Crystal	Space group	System	experiment	Theory	Remark	Result
diamond cubic Si(001)	Fd-3m	film thickness: 5.4 Å, termination: H	-	GGA-PBE	-	CBM depth below vacuum 3.31 eV
rhombohedral Li4Au2GaPb	R3m	Sn incorporated on the Pb sublattice, 1 in every 4 substituted	-	SevenNet-0 (machine-learned potential)	-	substitutional energy -0.52 eV
wurtzite SnC	P63mc	neutral Sn-on-C antisite, 36-atom cell	-	GGA-PBE	-	average outward displacement of the defect's nearest neighbors 0.361 Å; largest displacement of a host atom 0.409 Å
hexagonal Mo3CrN4	P-6m2	neutral missing Mo atom (site 1 of 2), periodic cell with 32 atoms	-	GGA-PBEsol	-	density of states N(E) averaged over approximately EF ± 0.4 eV 0.506 states/eV per atom
monoclinic SnSiGe2	Pm	neutral missing Ge atom (site 1 of 6), 24-atom supercell, elemental reference states	-	GGA-PBEsol	doubtful: it includes the strain energy of another functional's geometry	formation energy 0.76 eV
D022 VAl3	-	Si incorporated on the Al sublattice (site 2 of 2), 1 in every 27 substituted	-	GGA-PBE	-	unit cell dimension a 3.768 Å; c-axis lattice parameter 8.285 Å; average distance from the dopant site to its 12 nearest neighbors 2.740 Å; volume change per atom -0.652 %
monoclinic TaNbTiSi6	P2	-	-	GGA-PBE	-	density of states N(E) averaged over approximately EF ± 0.4 eV 0.286 states/eV per atom
zinc-blende AlAs(110)	F-43m	4.1 Å thick	AlAs (F-43m): ionisation energy 6 eV	GGA-PBE	-	ionization potential (IP) 5.63 eV